Calculated properties

r2SCAN+rVV10 gives a 6-layer stack of BN in Ab Bc Ab Ca Bc Ca stacking (sites lettered from the bottom, anions in capitals) (remark: not checked against measurements) a VBM weight on layer 6 from the bottom of 14 %, a CB edge position (M point) vs. top vacuum level of -1.354 eV, a projected weight of the lowest-energy conduction band state on layer 1 from the bottom of 6 %, a projected weight of the lowest-energy conduction band state on layer 2 from the bottom of 43 %, a projected weight of the lowest-energy conduction band state on layer 3 from the bottom of 31 % and a projected weight of the lowest-energy conduction band state on layer 4 from the bottom of 16 %.
r2SCAN+rVV10 predicts that 6-layer MoS2 stacked AbA BcB AbA CaC BcB CaC from bottom to top (sites lettered from the bottom, anions in capitals) (remark: not checked against measurements) has a VBM weight on layer 6 from the bottom of 0.00 %, an EC(K) − E_vac,top of -4.442 eV, a projected weight of the lowest-energy conduction band state on layer 1 from the bottom of 0.00 %, a projected weight of the lowest-energy conduction band state on layer 2 from the bottom of 0.00 %, a projected weight of the lowest-energy conduction band state on layer 3 from the bottom of 0.00 % and a projected weight of the lowest-energy conduction band state on layer 4 from the bottom of 0.00 %.